DFT results

F<sub>4</sub>O<sub>4</sub>Sn<sub>3</sub> [P2<sub>1</sub>/c], hydrogen interstitial (H<sub>i</sub>); the study of a defect in DD-RSH-CAM (with r²SCAN+rVV10's lattice and size correction); DD-RSH-CAM formation energy of H_i⁺ at the VBM referenced to H<sub>2</sub> gas: -4.82 eV
AlSbO<sub>4</sub> (aluminum antimonate) [I4<sub>1</sub>md], hydrogen interstitial (H<sub>i</sub>); the study of a defect in DD-RSH-CAM (with r²SCAN's lattice and size correction); DD-RSH-CAM formation energy of H_i⁺ at the VBM referenced to H<sub>2</sub> gas: -3.03 eV
O<sub>5</sub>PSb [P4/n], hydrogen interstitial (H<sub>i</sub>); the study of a defect in DD-RSH-CAM (with r²SCAN+rVV10's lattice and size correction); DD-RSH-CAM formation energy of H_i⁺ at the VBM referenced to H<sub>2</sub> gas: -3.96 eV
CdAs2O6 [P321], interstitial H; the study of a defect in DD-RSH-CAM (with r²SCAN+rVV10's lattice and size correction); DD-RSH-CAM formation energy of H_i⁺ at the VBM referenced to H<sub>2</sub> gas: -3.90 eV
PbSb2O6-type strontium metaantimonate [P-31m], hydrogen interstitial (H<sub>i</sub>); the study of a defect in DD-RSH-CAM (with r²SCAN's lattice and size correction); DD-RSH-CAM formation energy of H_i⁺ at the VBM referenced to H<sub>2</sub> gas: -4.05 eV
InO<sub>14</sub>P<sub>2</sub>Sb<sub>3</sub> [R-3m], hydrogen interstitial (H<sub>i</sub>); the study of a defect in DD-RSH-CAM (with r²SCAN+rVV10's lattice and size correction); DD-RSH-CAM formation energy of H_i⁺ at the VBM referenced to H<sub>2</sub> gas: -4.61 eV
GaMg<sub>2</sub>O<sub>6</sub>Sb [R3], hydrogen interstitial (H<sub>i</sub>); the study of a defect in DD-RSH-CAM (with r²SCAN+rVV10's lattice and size correction); DD-RSH-CAM formation energy of H_i⁺ at the VBM referenced to H<sub>2</sub> gas: -3.48 eV